BaFe2PAs (I4mm) (-1.5% biaxial strain in the (110) plane) was studied in PBEsol, where its cell volume per atom equals 18 Å³/atom.
Within RPBE, MoFeIr2B2 (#31) is found to have a net magnetization of 0.3 μ_B/atom.